Crystal	Case	Functional	Remark	Result
2nd intermediate in In-O cleavage with HF2⁻(aq) as the etching species and the InCl2(H2O)-OIn(OH)2(H2O) cluster standing in for In2O3	3 further explicit waters, etchant at 1 mol/L, a path on which the metal first binds the new group; at this point: with the bond whole and a new group other than water on the metal	B3LYP-D4/C-PCM	-	d(In–O) for the bond to the leaving group 2.202 Å
the third transition state in the aqueous cleavage of the In-O bond of InF2(H2O)-OIn(OH)2(H2O) (a cluster model of In2O3) by H2O2 (keeping its O-O bond)	3 further explicit waters, etchant at 1 mol/L, a path on which the metal first binds the new group; at this point: In-O breaks	B3LYP-D4/C-PCM	a structure keeps a stray imaginary mode	d(In–O) for the bond to the leaving group 3.106 Å; abs(ν_imag) 74 cm⁻¹
the second transition state in the aqueous cleavage of the In-O bond of InF2(H2O)-OIn(OH)2(H2O) (a cluster model of In2O3) by H2O2 (keeping its O-O bond)	3 further explicit waters, etchant at 1 mol/L, a path on which the metal first binds the new group; at this point: H transfer	B3LYP-D4/C-PCM	-	d(In–O) for the bond to the leaving group 2.162 Å; abs(ν_imag) 385 cm⁻¹